DFT results

| Compound | Space group | Functional | Remark | Alloy formation enthalpy from the P-62m parent compounds Hf3Pd2Al3 and Nb3Pd2Al3 [meV/atom] |
|---|---|---|---|---|
| HfNb5Pd4Al6 | Amm2, no. 38 | r2SCAN+SOC | doubtful: it includes the strain energy of another functional's geometry | 5.237 |